- CdGaNO (Pca21), Pb substituting for Ga, 1 in 8: DFT (LDA) (remark: doubtful: it includes the strain energy of another functional's geometry) substitution energy 3.00 eV